Simulation summary

Crystal & Space group & Theory & Result \\
\hline
Ba$_{2}$CN$_{2}$Br$_{2}$ & C2/m & r2SCAN+rVV10 & energy above hull (E$_{hull}$) 0.0 meV atom⁻¹; cohesive energy 5.20 eV/atom; density 4.29 g/cm3 \\
Zr2RhGa2 & C2/m & r²SCAN & N_4d(E$_{F}$) of Zr in states/(eV·Zr atom) 0.88; N_4d(E$_{F}$) of Rh in states/(eV·Rh atom) 0.43; N_4s(E$_{F}$) of Ga in states/(eV·Ga atom) 0.017; N_4p(E$_{F}$) of Ga in states/(eV·Ga atom) 0.23 \\
SrN2 & C2/c & r²SCAN & total magnetic moment per atom 0.0 μ_B/atom \\
Ga$_{2}$Pd$_{2}$ZrMg & P-3m1 & r²SCAN & elastic stiffness C11 211 GPa; elastic stiffness C12 115 GPa; elastic stiffness C13 59.8 GPa; elastic stiffness C33 138 GPa; elastic stiffness C44 31.8 GPa; elastic stiffness C14 -9.3 GPa \\